{"compound": "C9H7AgBF4N7", "space_group": "P21/m", "system": "(100) surface, ending in 2 H over 2 H, 2 C (out of C4N2), 2 C, 2 C, 3 N, 2 H, C2N2 (out of C4N2), F and F, from the bulk band edges", "method": "r2SCAN+rVV10", "electron affinity [eV]": 2.68}
{"compound": "Cd4Te3Se(100) surface", "space_group": "Pmm2, orthorhombic", "system": "Cd2Te2-terminated, with Cd2TeSe beneath, from the bulk band edges", "method": "hybrid DFT (HSE06)", "electron affinity [eV]": 4.43}
{"compound": "Cu2BeSiTe4(101) surface", "space_group": "I-42m, tetragonal", "system": "terminated by a half-occupied layer of Be, with Te beneath, from the bulk band edges", "method": "r2SCAN+rVV10", "electron affinity [eV]": 4.47}
{"compound": "In4Te3(100) surface", "space_group": "Pnnm, orthorhombic", "system": "In-terminated, with InTe3 beneath, from the bulk band edges", "method": "hybrid DFT (HSE06)", "electron affinity [eV]": 4.72}